Calculated properties

compound & space group & functional & electronic density of states near the Fermi level (within about 0.4 eV) [states/eV per atom] \\
\hline
LaY3In2 & Pmc21 & DFT (PBEsol) & 1.165 \\
Ag$_{2}$In & #62 & DFT (PBEsol) & 0.280 \\